1. low-density a-InGaZnO4 (ρ = 5.53 g/cm³), O atom (of a hydroxyl; neighbours Ga at 1.95 Å (which has 4 O), Ga at 2.17 Å (5 O), Zn at 2.20 Å (5 O); H at 0.976 Å; 0.98 Å from the defect) at interstitial H (charge +1; as a hydroxyl; nearest metals Ga at 2.4 Å, Ga at 2.6 Å, Zn at 2.6 Å, Zn at 2.9 Å and Ga at 3.0 Å): LAK on r2SCAN geometries (remark: such values missed their lab check; a learned potential made the glass; the sign means little, as η is near 1) NQCC C_Q for ¹⁷O -6.39 MHz, electric field gradient asymmetry parameter 0.88